First-principles data

| Compound | Space group | Case | Method | Remark | Result |
|---|---|---|---|---|---|
| CuCdInS₃ | Cm | - | HSE06 hybrid DFT | - | mean electron mass 0.14 m_e |
| HfTa₂ | P6/mmm | - | HISS | without LO-TO splitting | top optical phonon 160 cm-1 |
| W₂Co | I4/mcm | - | r2SCAN meta-GGA | - | energy of formation 0.1 eV/atom |
| Co₄Al₄Si₃Ge | I4mm | - | r2SCAN meta-GGA | - | energy of formation -0.4 eV/atom |
| Ta₃MoSi₂ | Cmmm | - | DFT (PBEsol) | - | volume 16 Å³/atom |
| Ga₃VO₇ | R3m | +2% biaxial strain in the (11-20) plane, other dimensions held | r2SCAN+rVV10 | - | energy relative to the unstrained cell 10.30 meV/atom; mean in-plane stress, positive in tension 6.754 GPa |
| CdZn₃SeTe₃ | Amm2 | +0.5% biaxial strain in the (010) plane | r2SCAN meta-GGA | - | theoretical band gap 1.3 eV |
| NaIrSSe | R3m | - | MACE-MPA-0 (machine-learned potential) | - | lowest optical phonon at the zone centre (negative if imaginary) -61.23 cm⁻¹ |
| CuGaSn₂O₆ | R3 | - | HSEsol+SOC | doubtful | theoretical smallest direct gap 0.604 eV |
| Na₂TlCl₃ | Immm | - | DFT (PBEsol) | - | static permittivity 15 |
| Zr₂TiN₃ | Immm | - | r2SCAN meta-GGA | - | energy of formation -1.9 eV/atom |
| Ti2InZn | P4/mmm | - | r2SCAN meta-GGA | - | density 6.713 g/cm³; mean distance to the nearest neighbour 2.788 Å; lattice constant a 2.896 Å; lattice constant c 8.141 Å; mean distance from the Zn site to its 12 nearest neighbours 2.800 Å |
| Sr₂ScNbO₆ | Fm-3m | - | N12 | - | energy of formation -3.1 eV/atom |
| ordered In₀.₂Al₀.₈N | R-3m | at 8 GPa | DFT (PBEsol) | - | volume 9 Å³/atom |
| ordered Mg₀.₇₅Zn₀.₂₅Se | Amm2 | - | PET-OMat-S (machine-learned potential) | - | volume 26 Å³/atom |
| Fr₆H₂BrCl₃ | Cm | - | PET-MAD-S 1.6+D3(BJ) (machine-learned potential) | - | shear modulus (Hill average) 5.94 GPa; Young's modulus (Hill average) 15.46 GPa; highest zone-centre vibration of the computed cell 490.6 cm⁻¹; energy of mixing from Fr3HCl2 and Fr3HBr2 in the P-3m1 structure 0.854 meV/atom; Poisson's ratio (Hill average) 0.302; longitudinal speed of sound in a polycrystal 1.978 km/s |